Q: What does r²SCAN with HSE06 band edges give for Sc(Mg) in MgCN2 (magnesium carbodiimide) [R-3m, no. 166] (optimal growth conditions for forming the defect) (remark: further charges may be stable)?
A: The formation energy E_f of the defect with charge +1 for a Fermi level at the top of the valence band is -1.02 eV, the formation energy E_f of the defect with charge 0 for a Fermi level at the top of the valence band is 2.78 eV, the formation energy E_f of the defect with charge -1 for a Fermi level at the top of the valence band is 6.47 eV, the formation energy E_f of the defect with charge -2 for a Fermi level at the top of the valence band is 11.25 eV and the formation energy E_f of the defect with charge -3 for a Fermi level at the top of the valence band is 16.41 eV.

Task: estimate the r²SCAN with HSE06 band edges result for Al on Cu's site in Cu2AlBS4 [I-4] (site 2a at 0 0 0, in the growth that favours it most) (remark: further charges may be stable).
Answer: formation energy E_f of the defect with charge +2 for a Fermi level at the top of the valence band 0.25 eV, formation energy E_f of the defect with charge +1 for a Fermi level at the top of the valence band 2.35 eV, formation energy E_f of the defect with charge 0 for a Fermi level at the top of the valence band 3.97 eV, formation energy E_f of the defect with charge -1 for a Fermi level at the top of the valence band 6.75 eV, formation energy E_f of the defect with charge -2 for a Fermi level at the top of the valence band 9.50 eV and formation energy E_f of the defect with charge -3 for a Fermi level at the top of the valence band 13.43 eV